Relaxed structures from a DFT study of Ni on W's site beside a vacancy of Se in free-standing monolayer 2H-WSe2

They can include metastable forms and reference structures, such as a clean host or a free molecule. Learned potentials proposed many of the starting structures, and made any amorphous part.

A slab (NiSe71W35, charge -1, net moment 1 μB), relaxed in HSE06:
107
Lattice="19.7233 0 0 -9.8616 17.0809 0 0 0 19" pbc="T T F"
Se 6.548 1.895 7.826
Se 9.861 1.896 7.807
Se 13.176 1.895 7.825
Se -1.612 4.723 7.832
Se 1.612 4.724 7.832
Se 4.912 4.744 7.819
Se 8.211 4.74 7.799
Se 11.512 4.74 7.799
Se 14.811 4.744 7.819
Se -3.274 7.589 7.807
Se 0 7.574 7.835
Se 3.274 7.589 7.807
Se 6.567 7.591 7.798
Se 9.861 7.59 7.798
Se 13.156 7.591 7.798
Se -4.922 10.437 7.809
Se -1.639 10.439 7.812
Se 1.639 10.438 7.812
Se 4.921 10.437 7.809
Se 8.215 10.442 7.812
Se 11.508 10.442 7.812
Se -6.56 13.282 7.815
Se -3.289 13.292 7.826
Se 0 13.29 7.816
Se 3.288 13.291 7.826
Se 6.56 13.281 7.815
Se -4.954 16.137 7.845
Se -1.653 16.137 7.82
Se 1.652 16.137 7.82
Se 4.953 16.136 7.845
Se 3.206 1.904 7.861
Se 16.517 1.904 7.861
Se 9.861 13.298 7.865
Se -8.268 16.193 7.998
Se 8.269 16.192 7.999
W 9.861 0.003 9.474
W 8.214 2.847 9.466
W 11.509 2.847 9.466
W 4.91 2.857 9.492
W 14.813 2.858 9.491
W -3.271 5.709 9.477
W 0 5.68 9.506
W 3.271 5.709 9.478
W 6.572 5.697 9.462
W 9.861 5.69 9.455
W 13.151 5.697 9.461
W -4.924 8.535 9.464
W -1.645 8.546 9.479
W 1.645 8.546 9.479
W 4.924 8.535 9.465
W 8.213 8.535 9.46
W 11.51 8.535 9.46
W -6.559 11.379 9.476
W -3.28 11.383 9.475
W 0 11.39 9.476
W 3.279 11.383 9.475
W 6.559 11.378 9.476
W 9.861 11.37 9.483
W -8.151 14.166 9.529
W -4.932 14.224 9.499
W -1.639 14.238 9.48
W 1.638 14.238 9.48
W 4.931 14.224 9.499
W 8.151 14.166 9.528
W -3.293 17.074 9.491
W 3.292 17.074 9.491
W 16.368 0.05 9.556
W 3.355 0.051 9.556
W -1.66 2.92 9.572
W 1.661 2.92 9.572
Ni 9.861 16.378 9.648
Se 0 1.65 10.75
Se 6.575 1.911 11.138
Se 9.862 1.906 11.127
Se 13.148 1.911 11.137
Se 8.219 4.748 11.12
Se 11.505 4.748 11.119
Se 4.935 4.763 11.132
Se 14.787 4.763 11.132
Se -3.289 7.601 11.138
Se 0 7.603 11.143
Se 3.289 7.601 11.138
Se 6.573 7.59 11.123
Se 9.862 7.585 11.116
Se 13.15 7.59 11.122
Se -4.92 10.423 11.132
Se -1.64 10.441 11.139
Se 1.639 10.441 11.139
Se 4.92 10.423 11.132
Se 8.211 10.419 11.131
Se 11.512 10.419 11.131
Se -3.272 13.276 11.142
Se 0 13.286 11.14
Se 3.271 13.276 11.142
Se -1.636 16.136 11.142
Se 1.636 16.136 11.141
Se 3.306 1.927 11.202
Se 16.418 1.927 11.201
Se -1.663 4.775 11.2
Se 1.663 4.775 11.2
Se -6.531 13.235 11.184
Se 6.531 13.235 11.183
Se 9.861 13.246 11.16
Se -8.163 16.068 11.196
Se -4.898 16.113 11.187
Se 4.897 16.113 11.187
Se 8.161 16.068 11.197

A slab (NiSe71W35, charge -1, net moment 3 μB), relaxed in HSE06:
107
Lattice="19.7233 0 0 -9.8616 17.0809 0 0 0 19" pbc="T T F"
Se 3.361 1.899 7.788
Se 6.609 1.897 7.838
Se 9.871 1.895 7.837
Se 13.141 1.894 7.836
Se 16.425 1.861 7.83
Se 8.229 4.748 7.836
Se 11.509 4.745 7.838
Se -1.652 4.807 7.769
Se 1.661 4.76 7.801
Se -3.295 7.624 7.827
Se 3.292 7.612 7.823
Se 6.58 7.595 7.837
Se 9.865 7.592 7.84
Se 13.15 7.594 7.837
Se -4.928 10.444 7.837
Se -1.642 10.44 7.833
Se 1.634 10.437 7.833
Se 4.919 10.428 7.836
Se 8.214 10.433 7.839
Se 11.509 10.436 7.84
Se 6.536 13.247 7.818
Se -6.556 13.275 7.818
Se -3.281 13.283 7.84
Se -0.005 13.28 7.835
Se 3.267 13.268 7.837
Se 9.864 13.269 7.843
Se -4.906 16.12 7.827
Se -1.636 16.127 7.833
Se 1.631 16.124 7.837
Se 4.877 16.092 7.813
Se 4.94 4.763 7.858
Se 14.798 4.754 7.853
Se 0.006 7.583 7.863
Se 8.173 16.107 7.894
Se -8.221 16.168 7.913
W 3.39 0.065 9.498
Se 0.004 1.591 9.497
W 4.968 2.837 9.499
W 11.506 2.844 9.499
W 14.778 2.831 9.5
W 8.24 2.851 9.499
W 1.903 2.964 9.499
W 17.867 3.068 9.5
W -0.002 5.654 9.5
W 3.275 5.746 9.5
W 6.595 5.705 9.499
W 9.867 5.694 9.499
W 13.146 5.7 9.499
W -3.277 5.75 9.5
W 4.928 8.539 9.499
W 8.219 8.541 9.499
W 11.51 8.54 9.499
W -4.933 8.552 9.499
W -1.656 8.553 9.499
W 1.663 8.552 9.5
W -6.565 11.392 9.499
W -3.281 11.385 9.499
W -0.004 11.385 9.499
W 3.274 11.375 9.499
W 6.555 11.372 9.499
W 9.86 11.376 9.499
W 8.155 14.147 9.499
W -8.17 14.182 9.499
W -4.93 14.225 9.499
W -1.637 14.234 9.499
W 1.631 14.226 9.499
W 4.907 14.212 9.499
Ni 9.825 16.336 9.498
W 6.458 17.036 9.5
W -3.267 17.07 9.499
W -0.002 17.077 9.499
W 3.271 17.068 9.499
Se 4.94 4.763 11.141
Se 14.797 4.754 11.146
Se 0.006 7.583 11.136
Se 8.173 16.108 11.105
Se -8.224 16.169 11.081
Se 3.361 1.898 11.21
Se 6.609 1.897 11.161
Se 9.87 1.895 11.162
Se 13.14 1.893 11.163
Se 16.424 1.861 11.17
Se 8.229 4.748 11.163
Se 11.509 4.745 11.16
Se -1.652 4.807 11.231
Se 1.661 4.76 11.197
Se -3.295 7.624 11.172
Se 3.292 7.612 11.176
Se 6.58 7.595 11.162
Se 9.866 7.592 11.159
Se 13.15 7.595 11.162
Se -4.928 10.445 11.161
Se -1.642 10.44 11.165
Se 1.634 10.437 11.166
Se 4.919 10.428 11.163
Se 8.214 10.433 11.16
Se 11.509 10.436 11.158
Se 6.536 13.248 11.18
Se -6.556 13.274 11.179
Se -3.281 13.283 11.158
Se -0.005 13.28 11.163
Se 3.267 13.268 11.161
Se 9.864 13.269 11.154
Se -4.907 16.12 11.171
Se -1.636 16.127 11.165
Se 1.631 16.124 11.162
Se 4.876 16.092 11.186

A slab (NiSe71W35, charge -1, net moment 3 μB), relaxed in HSE06:
107
Lattice="19.7233 0 0 -9.8616 17.0809 0 0 0 19" pbc="T T F"
Se 6.526 1.893 7.803
Se 9.861 1.896 7.785
Se 13.197 1.893 7.803
Se 4.891 4.732 7.806
Se 8.203 4.734 7.783
Se 11.519 4.735 7.783
Se 14.832 4.732 7.806
Se -1.569 4.757 7.811
Se 1.569 4.757 7.811
Se -3.269 7.589 7.806
Se 0 7.602 7.834
Se 3.269 7.589 7.806
Se 6.562 7.584 7.784
Se 9.861 7.583 7.781
Se 13.161 7.584 7.784
Se -4.924 10.437 7.796
Se -1.641 10.446 7.803
Se 1.641 10.446 7.803
Se 4.924 10.438 7.796
Se 8.215 10.434 7.8
Se 11.508 10.434 7.8
Se -6.574 13.285 7.811
Se -3.294 13.292 7.81
Se 0 13.292 7.798
Se 3.294 13.293 7.81
Se 6.574 13.286 7.811
Se 9.862 13.282 7.843
Se -4.951 16.128 7.807
Se -1.656 16.138 7.8
Se 1.655 16.138 7.8
Se 4.952 16.129 7.808
Se 3.112 1.918 7.907
Se 16.609 1.918 7.907
Se -8.289 16.189 7.984
Se 8.291 16.191 7.987
W 8.204 2.838 9.443
W 11.518 2.838 9.443
W 6.559 5.689 9.445
W 9.861 5.682 9.436
W 13.163 5.689 9.445
W 8.213 8.525 9.445
W 11.51 8.524 9.446
W 9.861 0.005 9.45
W 4.896 2.851 9.48
W 14.827 2.851 9.48
W -3.259 5.702 9.474
W 0 5.727 9.525
W 3.259 5.702 9.474
W -4.926 8.537 9.454
W 4.926 8.537 9.453
W -1.645 8.562 9.476
W 1.645 8.562 9.476
W -6.563 11.376 9.464
W -3.285 11.388 9.463
W 0 11.4 9.465
W 3.285 11.388 9.462
W 6.563 11.376 9.464
W 9.862 11.363 9.472
W -4.933 14.233 9.482
W -1.64 14.24 9.461
W 1.64 14.24 9.461
W 4.933 14.234 9.482
W 8.186 14.163 9.518
W 11.538 14.162 9.519
W -6.51 17.064 9.534
W -3.303 17.075 9.469
W 3.302 17.075 9.469
W 6.51 17.065 9.534
W -1.526 3.001 9.576
W 1.524 3.001 9.576
Ni 9.863 16.49 9.657
Se 0 1.718 10.976
Se 3.238 1.926 11.149
Se 6.562 1.904 11.119
Se 9.861 1.905 11.103
Se 13.16 1.905 11.119
Se 4.925 4.749 11.12
Se 8.213 4.738 11.096
Se 11.509 4.738 11.096
Se 14.797 4.749 11.12
Se -3.293 7.605 11.128
Se 3.293 7.605 11.128
Se 6.572 7.58 11.108
Se 9.861 7.573 11.1
Se 13.151 7.58 11.108
Se -4.923 10.426 11.121
Se 4.923 10.426 11.121
Se 8.21 10.408 11.118
Se 11.513 10.408 11.118
Se -1.644 10.459 11.131
Se 1.644 10.459 11.131
Se -3.276 13.283 11.125
Se 0 13.297 11.125
Se 3.276 13.283 11.125
Se -1.638 16.141 11.117
Se 1.637 16.141 11.117
Se 16.484 1.926 11.15
Se -1.65 4.812 11.219
Se 1.65 4.812 11.219
Se 0 7.649 11.155
Se -6.54 13.239 11.163
Se 6.54 13.24 11.162
Se 9.861 13.229 11.163
Se -8.171 16.071 11.186
Se -4.892 16.11 11.182
Se 4.892 16.11 11.181
Se 8.172 16.073 11.184

A slab (NiSe71W35, charge -1, net moment 5 μB), relaxed in HSE06:
107
Lattice="19.7233 0 0 -9.8616 17.0809 0 0 0 19" pbc="T T F"
Se 3.306 1.858 7.831
Se 6.589 1.899 7.835
Se 9.862 1.898 7.836
Se 13.134 1.899 7.835
Se 16.417 1.857 7.831
Se 8.221 4.747 7.838
Se 11.503 4.747 7.838
Se -1.656 4.803 7.773
Se 1.657 4.803 7.774
Se -3.296 7.62 7.827
Se 3.296 7.621 7.827
Se 6.578 7.596 7.837
Se 9.862 7.594 7.839
Se 13.146 7.595 7.837
Se -4.923 10.437 7.834
Se -1.638 10.439 7.833
Se 1.638 10.439 7.833
Se 4.923 10.437 7.834
Se 8.216 10.437 7.84
Se 11.508 10.437 7.84
Se -6.55 13.26 7.832
Se -3.271 13.271 7.836
Se 0 13.279 7.835
Se 3.271 13.271 7.836
Se 6.55 13.26 7.833
Se 9.862 13.279 7.842
Se -8.122 16.111 7.839
Se -4.866 16.102 7.821
Se -1.629 16.125 7.835
Se 1.628 16.125 7.835
Se 4.866 16.102 7.821
Se 8.122 16.111 7.839
Se 4.931 4.755 7.852
Se 14.793 4.755 7.852
Se 0 7.592 7.86
W 9.861 -0.001 9.499
Se -0.001 1.61 9.498
W 4.953 2.836 9.5
W 8.225 2.847 9.499
W 11.498 2.847 9.499
W 14.77 2.836 9.5
W 1.862 3.057 9.5
W 17.86 3.058 9.5
W -3.28 5.747 9.5
W 0 5.667 9.5
W 3.28 5.747 9.5
W 6.581 5.701 9.5
W 9.862 5.696 9.499
W 13.142 5.701 9.499
W -4.932 8.548 9.5
W 4.932 8.548 9.5
W 8.218 8.541 9.5
W 11.505 8.541 9.5
W -1.658 8.554 9.5
W 1.658 8.554 9.5
W -6.557 11.374 9.5
W -3.277 11.379 9.5
W 0 11.385 9.5
W 3.277 11.379 9.5
W 6.557 11.374 9.5
W 9.862 11.384 9.5
W -8.179 14.187 9.5
W -4.904 14.218 9.5
W -1.634 14.227 9.5
W 1.634 14.227 9.5
W 4.904 14.218 9.5
W 8.179 14.186 9.501
Ni 9.861 16.364 9.501
W -6.467 17.03 9.5
W 6.467 17.029 9.501
W -3.259 17.075 9.5
W 3.259 17.075 9.5
Se 4.931 4.755 11.148
Se 14.792 4.755 11.147
Se 0 7.592 11.14
Se 3.306 1.859 11.169
Se 6.59 1.899 11.164
Se 9.862 1.898 11.163
Se 13.133 1.899 11.164
Se 16.417 1.858 11.169
Se 8.221 4.747 11.16
Se 11.503 4.747 11.16
Se -1.656 4.803 11.227
Se 1.657 4.803 11.226
Se -3.297 7.62 11.173
Se 3.297 7.62 11.173
Se 6.578 7.595 11.162
Se 9.862 7.593 11.16
Se 13.146 7.595 11.162
Se -4.924 10.436 11.165
Se -1.638 10.44 11.166
Se 1.638 10.44 11.167
Se 4.923 10.436 11.166
Se 8.216 10.437 11.16
Se 11.508 10.437 11.16
Se -6.55 13.26 11.167
Se -3.271 13.271 11.163
Se 0 13.279 11.164
Se 3.27 13.271 11.163
Se 6.549 13.26 11.167
Se 9.862 13.279 11.159
Se -8.122 16.112 11.161
Se -4.866 16.102 11.179
Se -1.629 16.125 11.164
Se 1.628 16.125 11.164
Se 4.865 16.102 11.179
Se 8.122 16.111 11.163

A slab (NiSe71W35, charge -1, net moment 1 μB), relaxed in HSE06:
107
Lattice="19.7233 0 0 -9.8616 17.0809 0 0 0 19" pbc="T T F"
Se 3.389 1.899 7.767
Se 6.616 1.895 7.836
Se 9.862 1.894 7.835
Se 13.107 1.895 7.835
Se 16.335 1.899 7.765
Se -1.664 4.724 7.808
Se 1.665 4.723 7.809
Se 8.227 4.754 7.834
Se 11.497 4.754 7.833
Se -3.29 7.6 7.824
Se 3.29 7.599 7.825
Se 6.58 7.604 7.836
Se 9.862 7.606 7.841
Se 13.144 7.604 7.835
Se -4.922 10.434 7.84
Se -1.636 10.423 7.833
Se 1.637 10.422 7.833
Se 4.923 10.434 7.84
Se 8.218 10.453 7.838
Se 11.506 10.453 7.838
Se -6.535 13.266 7.809
Se -3.271 13.273 7.839
Se 0 13.27 7.836
Se 3.271 13.273 7.838
Se 6.536 13.266 7.808
Se -4.894 16.116 7.83
Se -1.631 16.121 7.831
Se 1.631 16.121 7.831
Se 4.894 16.116 7.828
Se 4.947 4.764 7.857
Se 14.777 4.764 7.856
Se 0 7.545 7.867
Se 9.862 13.317 7.865
Se -8.191 16.169 7.923
Se 8.191 16.169 7.922
W 3.416 0.094 9.501
W 16.308 0.093 9.499
Se 0.001 1.554 9.498
W 4.98 2.836 9.5
W 14.744 2.836 9.498
W 1.939 2.909 9.501
W 8.238 2.855 9.498
W 11.486 2.855 9.497
W 17.785 2.91 9.5
W 0 5.608 9.499
W -3.277 5.73 9.498
W 3.278 5.729 9.499
W 6.597 5.712 9.499
W 9.862 5.703 9.498
W 13.127 5.712 9.498
W -4.927 8.538 9.498
W -1.657 8.532 9.498
W 1.658 8.532 9.499
W 4.927 8.538 9.499
W 8.217 8.557 9.498
W 11.507 8.557 9.498
W -6.562 11.393 9.499
W -3.272 11.375 9.498
W 0 11.371 9.498
W 3.272 11.375 9.498
W 6.563 11.393 9.498
W 9.862 11.398 9.498
W -8.114 14.209 9.499
W -4.92 14.212 9.499
W -1.632 14.228 9.498
W 1.633 14.228 9.498
W 4.921 14.212 9.498
W 8.114 14.209 9.499
Ni 9.862 16.351 9.499
W -3.257 17.068 9.499
W 0 17.072 9.498
W 3.257 17.068 9.498
Se 4.947 4.764 11.142
Se 14.777 4.764 11.14
Se 0 7.546 11.131
Se 9.862 13.317 11.133
Se -8.192 16.169 11.076
Se 8.192 16.169 11.075
Se 3.39 1.899 11.235
Se 6.618 1.895 11.162
Se 9.862 1.894 11.161
Se 13.106 1.895 11.161
Se 16.334 1.899 11.233
Se -1.665 4.725 11.19
Se 1.666 4.724 11.19
Se 8.227 4.754 11.162
Se 11.497 4.754 11.162
Se -3.29 7.6 11.172
Se 3.29 7.6 11.173
Se 6.58 7.604 11.161
Se 9.862 7.606 11.155
Se 13.144 7.604 11.161
Se -4.922 10.434 11.157
Se -1.636 10.423 11.163
Se 1.637 10.423 11.163
Se 4.922 10.434 11.157
Se 8.218 10.453 11.158
Se 11.506 10.453 11.158
Se -6.535 13.266 11.189
Se -3.27 13.273 11.158
Se 0 13.27 11.16
Se 3.271 13.273 11.157
Se 6.536 13.266 11.189
Se -4.892 16.115 11.169
Se -1.63 16.121 11.165
Se 1.631 16.121 11.165
Se 4.893 16.115 11.168

A slab (NiSe71W35, charge -2, net moment 2 μB), relaxed in r2SCAN+rVV10:
107
Lattice="19.7951 0 0 -9.8975 17.143 0 0 0 19" pbc="T T F"
Se 3.369 1.896 7.781
Se 6.629 1.9 7.832
Se 9.897 1.901 7.835
Se 13.165 1.9 7.833
Se 16.426 1.894 7.785
Se -1.66 4.763 7.795
Se 1.66 4.765 7.794
Se 8.252 4.768 7.833
Se 11.543 4.768 7.834
Se -3.301 7.635 7.821
Se 3.301 7.635 7.821
Se 6.6 7.628 7.834
Se 9.897 7.629 7.839
Se 13.195 7.627 7.834
Se -4.941 10.475 7.835
Se -1.643 10.469 7.83
Se 1.643 10.469 7.83
Se 4.941 10.476 7.836
Se 8.245 10.486 7.837
Se 11.55 10.485 7.836
Se -6.569 13.32 7.809
Se -3.284 13.323 7.836
Se 0 13.323 7.832
Se 3.284 13.323 7.837
Se 6.567 13.319 7.811
Se 9.897 13.344 7.849
Se -4.911 16.169 7.819
Se -1.639 16.181 7.83
Se 1.639 16.181 7.831
Se 4.912 16.168 7.821
Se 4.953 4.776 7.856
Se 14.843 4.775 7.858
Se 0 7.593 7.862
Se -8.218 16.223 7.898
Se 8.224 16.222 7.907
W 3.424 0.057 9.496
W 16.37 0.055 9.502
Se 0 1.585 9.486
W 4.983 2.837 9.498
W 14.811 2.836 9.501
W 8.261 2.861 9.499
W 11.534 2.861 9.499
W 1.918 2.969 9.498
W 17.876 2.969 9.502
W 0 5.654 9.5
W 6.613 5.729 9.499
W 9.897 5.719 9.499
W 13.182 5.728 9.499
W -3.277 5.761 9.5
W 3.277 5.762 9.499
W -4.944 8.574 9.499
W -1.665 8.575 9.499
W 1.664 8.575 9.499
W 4.943 8.574 9.499
W 8.244 8.582 9.499
W 11.551 8.582 9.499
W -6.583 11.435 9.498
W -3.285 11.42 9.499
W 0 11.42 9.499
W 3.285 11.42 9.499
W 6.583 11.435 9.499
W 9.897 11.434 9.499
W -8.173 14.239 9.498
W 8.173 14.239 9.498
W -4.937 14.269 9.498
W -1.639 14.28 9.499
W 1.638 14.279 9.499
W 4.936 14.269 9.5
Ni 9.898 16.376 9.495
W -3.276 17.127 9.499
W 0 17.134 9.499
W 3.276 17.127 9.5
Se 4.953 4.776 11.142
Se 14.842 4.776 11.143
Se 0 7.593 11.137
Se 9.897 13.344 11.148
Se -8.23 16.225 11.088
Se 8.223 16.226 11.095
Se 3.368 1.894 11.215
Se 6.629 1.9 11.165
Se 9.897 1.901 11.163
Se 13.164 1.9 11.167
Se 16.425 1.894 11.219
Se -1.66 4.765 11.206
Se 1.661 4.764 11.204
Se 8.252 4.768 11.164
Se 11.542 4.768 11.165
Se -3.302 7.636 11.178
Se 3.301 7.635 11.177
Se 6.6 7.628 11.164
Se 9.897 7.629 11.159
Se 13.195 7.628 11.164
Se -4.941 10.476 11.162
Se -1.643 10.469 11.168
Se 1.642 10.469 11.168
Se 4.941 10.476 11.163
Se 8.245 10.486 11.161
Se 11.55 10.486 11.16
Se -6.569 13.319 11.187
Se -3.285 13.323 11.161
Se -0.001 13.323 11.166
Se 3.284 13.322 11.162
Se 6.569 13.321 11.188
Se -4.913 16.168 11.177
Se -1.639 16.181 11.167
Se 1.638 16.181 11.168
Se 4.91 16.168 11.179

A slab (NiSe71W35, charge -2), relaxed in r2SCAN+rVV10:
107
Lattice="19.7951 0 0 -9.8975 17.143 0 0 0 19" pbc="T T F"
Se 3.369 1.897 7.78
Se 6.629 1.9 7.833
Se 9.897 1.901 7.836
Se 13.167 1.901 7.834
Se 16.427 1.893 7.786
Se -1.66 4.762 7.796
Se 1.659 4.764 7.793
Se 8.252 4.768 7.834
Se 11.543 4.767 7.834
Se -3.301 7.634 7.822
Se 3.301 7.635 7.822
Se 6.599 7.628 7.835
Se 9.897 7.628 7.84
Se 13.195 7.627 7.834
Se -4.941 10.475 7.835
Se -1.643 10.469 7.83
Se 1.643 10.47 7.831
Se 4.941 10.475 7.838
Se 8.244 10.485 7.838
Se 11.549 10.485 7.836
Se -6.569 13.32 7.807
Se -3.284 13.323 7.836
Se 0 13.323 7.833
Se 3.285 13.323 7.838
Se 6.566 13.317 7.812
Se -4.911 16.169 7.819
Se -1.639 16.182 7.832
Se 1.64 16.181 7.832
Se 4.916 16.169 7.824
Se 4.952 4.776 7.856
Se 14.843 4.775 7.857
Se 0 7.594 7.861
Se 9.897 13.343 7.85
Se -8.217 16.222 7.891
Se 8.23 16.219 7.91
W 3.422 0.057 9.493
W 16.372 0.058 9.506
Se -0.001 1.583 9.489
W 4.982 2.838 9.499
W 14.812 2.838 9.501
W 8.261 2.861 9.5
W 11.534 2.861 9.5
W 1.915 2.968 9.498
W 17.879 2.968 9.502
W 0 5.657 9.5
W 6.613 5.728 9.5
W 9.897 5.719 9.5
W 13.182 5.728 9.5
W -3.277 5.761 9.501
W 3.276 5.761 9.5
W -4.944 8.573 9.499
W -1.664 8.575 9.5
W 1.664 8.575 9.5
W 4.943 8.573 9.501
W 8.244 8.581 9.5
W 11.551 8.581 9.499
W -6.583 11.435 9.498
W -3.285 11.42 9.499
W 0 11.421 9.5
W 3.285 11.42 9.501
W 6.583 11.435 9.501
W 9.897 11.432 9.499
W -8.171 14.237 9.498
W 8.171 14.237 9.499
W -4.938 14.268 9.497
W -1.639 14.28 9.499
W 1.638 14.28 9.5
W 4.938 14.269 9.502
Ni 9.897 16.377 9.496
W -3.278 17.128 9.5
W 0 17.134 9.5
W 3.277 17.128 9.5
Se 4.952 4.775 11.142
Se 14.842 4.777 11.144
Se 0 7.595 11.139
Se 9.897 13.343 11.147
Se -8.234 16.221 11.084
Se 8.22 16.225 11.104
Se 3.367 1.893 11.214
Se 6.628 1.901 11.166
Se 9.897 1.901 11.164
Se 13.166 1.9 11.167
Se 16.426 1.897 11.22
Se -1.659 4.764 11.207
Se 1.66 4.762 11.204
Se 8.252 4.767 11.165
Se 11.543 4.768 11.165
Se -3.301 7.636 11.178
Se 3.3 7.635 11.178
Se 6.6 7.627 11.165
Se 9.898 7.629 11.16
Se 13.195 7.628 11.164
Se -4.941 10.476 11.162
Se -1.644 10.47 11.169
Se 1.642 10.47 11.169
Se 4.941 10.475 11.164
Se 8.245 10.485 11.163
Se 11.551 10.485 11.161
Se -6.568 13.317 11.187
Se -3.286 13.323 11.161
Se -0.001 13.323 11.166
Se 3.284 13.323 11.164
Se 6.57 13.321 11.191
Se -4.917 16.169 11.175
Se -1.64 16.181 11.168
Se 1.639 16.182 11.168
Se 4.911 16.169 11.181

A slab (NiSe71W35, charge -2, net moment 2 μB), relaxed in r2SCAN+rVV10:
107
Lattice="19.7951 0 0 -9.8975 17.143 0 0 0 19" pbc="T T F"
Se 3.294 1.92 7.846
Se 16.499 1.921 7.847
Se -1.661 4.785 7.833
Se 1.661 4.785 7.832
Se -8.12 16.125 7.764
Se 8.119 16.126 7.765
Se -4.894 16.172 7.843
Se 4.893 16.173 7.843
Se 6.594 1.92 7.892
Se 9.897 1.915 7.906
Se 13.2 1.92 7.892
Se 4.947 4.776 7.899
Se 8.246 4.768 7.912
Se 11.548 4.768 7.913
Se 14.848 4.776 7.9
Se -3.298 7.625 7.893
Se 0 7.632 7.885
Se 3.298 7.625 7.893
Se 6.596 7.62 7.907
Se 9.897 7.618 7.912
Se 13.199 7.62 7.907
Se -4.935 10.463 7.894
Se -1.645 10.478 7.889
Se 1.644 10.478 7.889
Se 4.935 10.463 7.894
Se 8.242 10.468 7.894
Se 11.553 10.468 7.894
Se -6.557 13.292 7.851
Se -3.279 13.323 7.884
Se 0 13.333 7.889
Se 3.279 13.323 7.884
Se 6.557 13.293 7.852
Se 9.897 13.321 7.86
Se -1.637 16.194 7.889
Se 1.636 16.194 7.889
Se -0.001 1.604 8.293
Ni 9.897 16.443 9.353
W 3.376 0.014 9.478
W 16.419 0.015 9.478
W -1.625 2.937 9.47
W 1.623 2.937 9.47
W 4.923 2.865 9.542
W 14.871 2.865 9.543
W 0 5.706 9.528
W 9.897 11.432 9.541
W -8.191 14.262 9.493
W -4.936 14.278 9.531
W 4.936 14.278 9.532
W 8.19 14.262 9.493
W -3.293 17.139 9.543
W 3.292 17.139 9.544
W 9.897 0.004 9.561
W 8.241 2.859 9.569
W 11.553 2.859 9.569
W -3.277 5.724 9.558
W 3.276 5.724 9.558
W 6.591 5.72 9.571
W 9.897 5.716 9.577
W 13.203 5.72 9.572
W -4.939 8.569 9.567
W -1.649 8.578 9.554
W 1.649 8.578 9.554
W 4.939 8.569 9.567
W 8.243 8.574 9.569
W 11.551 8.574 9.569
W -6.58 11.421 9.551
W -3.289 11.425 9.556
W 0 11.43 9.557
W 3.289 11.425 9.556
W 6.579 11.422 9.551
W -1.643 14.287 9.554
W 1.642 14.287 9.554
Se -8.241 16.245 11.085
Se 8.241 16.246 11.084
Se 3.196 1.901 11.157
Se 6.567 1.904 11.214
Se 9.897 1.906 11.229
Se 13.227 1.904 11.214
Se 16.598 1.901 11.158
Se -1.609 4.742 11.216
Se 1.608 4.742 11.216
Se 4.925 4.757 11.218
Se 8.24 4.761 11.236
Se 11.555 4.761 11.236
Se 14.87 4.758 11.219
Se -3.285 7.616 11.228
Se 0 7.606 11.202
Se 3.284 7.616 11.227
Se 6.591 7.624 11.235
Se 9.897 7.627 11.235
Se 13.203 7.624 11.235
Se -4.94 10.478 11.225
Se -1.645 10.476 11.224
Se 1.645 10.476 11.224
Se 4.94 10.479 11.225
Se 8.249 10.495 11.217
Se 11.546 10.495 11.217
Se -6.593 13.341 11.202
Se -3.299 13.337 11.212
Se 0 13.336 11.221
Se 3.298 13.337 11.212
Se 6.593 13.341 11.202
Se 9.897 13.376 11.159
Se -4.951 16.193 11.193
Se -1.654 16.194 11.219
Se 1.653 16.194 11.219
Se 4.951 16.193 11.193

A slab (NiSe71W35, charge -2, net moment 4 μB), relaxed in r2SCAN+rVV10:
107
Lattice="19.7951 0 0 -9.8975 17.143 0 0 0 19" pbc="T T F"
Se 3.343 1.888 7.804
Se 6.623 1.906 7.84
Se 9.904 1.904 7.842
Se 13.191 1.904 7.839
Se 16.495 1.864 7.829
Se -1.651 4.81 7.77
Se 1.657 4.783 7.789
Se 8.255 4.767 7.841
Se 11.551 4.765 7.843
Se -3.304 7.645 7.829
Se 3.303 7.639 7.827
Se 6.602 7.625 7.841
Se 9.9 7.625 7.845
Se 13.198 7.624 7.841
Se -4.943 10.48 7.839
Se -1.646 10.476 7.836
Se 1.64 10.475 7.835
Se 4.936 10.469 7.838
Se 8.245 10.48 7.841
Se 11.549 10.483 7.842
Se -6.579 13.324 7.827
Se -3.286 13.325 7.84
Se -0.004 13.325 7.838
Se 3.277 13.316 7.838
Se 6.563 13.303 7.825
Se 9.898 13.342 7.845
Se -8.182 16.211 7.849
Se -4.899 16.172 7.824
Se -1.636 16.183 7.835
Se 1.633 16.181 7.838
Se 4.881 16.156 7.818
Se 8.149 16.169 7.836
Se 4.95 4.777 7.857
Se 14.855 4.77 7.855
Se 0.003 7.613 7.861
W 3.41 0.019 9.498
Se 0.004 1.546 9.487
W 4.97 2.846 9.502
W 14.842 2.839 9.502
W 8.263 2.862 9.505
W 11.548 2.857 9.506
W 1.87 2.995 9.497
W 17.958 3.054 9.497
W 0 5.678 9.5
W 6.611 5.725 9.505
W 9.902 5.718 9.506
W 13.196 5.722 9.505
W -3.279 5.764 9.503
W 3.279 5.762 9.502
W -4.947 8.581 9.505
W -1.662 8.582 9.504
W 1.666 8.582 9.504
W 4.943 8.573 9.505
W 8.248 8.578 9.505
W 11.552 8.578 9.505
W -6.584 11.43 9.503
W -3.289 11.424 9.505
W -0.003 11.424 9.506
W 3.284 11.417 9.505
W 6.576 11.416 9.503
W 9.896 11.433 9.502
W 8.185 14.242 9.499
W -8.199 14.268 9.498
W -4.933 14.276 9.502
W -1.64 14.282 9.505
W 1.636 14.276 9.505
W 4.919 14.265 9.502
Ni 9.865 16.371 9.493
W -3.27 17.131 9.503
W -0.001 17.138 9.506
W 3.271 17.131 9.503
W 6.486 17.093 9.498
Se 4.947 4.775 11.149
Se 0.004 7.61 11.145
Se -8.184 16.215 11.141
Se 3.339 1.887 11.193
Se 6.619 1.906 11.167
Se 9.904 1.904 11.17
Se 13.194 1.903 11.169
Se 16.5 1.863 11.169
Se -1.649 4.805 11.23
Se 1.655 4.778 11.21
Se 8.254 4.766 11.17
Se 11.551 4.764 11.169
Se 14.858 4.768 11.152
Se -3.304 7.643 11.179
Se 3.302 7.636 11.181
Se 6.601 7.625 11.169
Se 9.9 7.626 11.167
Se 13.198 7.624 11.17
Se -4.944 10.481 11.171
Se -1.646 10.475 11.175
Se 1.641 10.473 11.175
Se 4.937 10.47 11.171
Se 8.246 10.483 11.166
Se 11.549 10.485 11.165
Se -6.582 13.327 11.176
Se -3.289 13.327 11.168
Se -0.004 13.326 11.173
Se 3.279 13.317 11.17
Se 6.566 13.306 11.178
Se 9.898 13.345 11.154
Se -4.904 16.174 11.178
Se -1.638 16.184 11.174
Se 1.634 16.181 11.172
Se 4.885 16.157 11.184
Se 8.153 16.172 11.156
